{"compound": "Si dangling bond (backed by three N) after H addition, near the interface of Si3N4 on the polar faces of GaN", "system": "1.0 Å from the N-face GaN (000-1) interface (interface 2) into the amorphous Si3N4", "method": "HSE06", "remark": "one site in one model; a lower structure may be missing; a form with H as a separate proton is probably lower; not checked against measurements", "E_bind(H) referenced to H interstitial 1.8 Å deep in a-Si3N4, EF = EV of GaN, positive for binding [eV]": -4.92, "energy gained by binding H, relative to interstitial H 1.8 Å into a-Si3N4, for EF at the centre of the GaN gap [eV]": -1.71}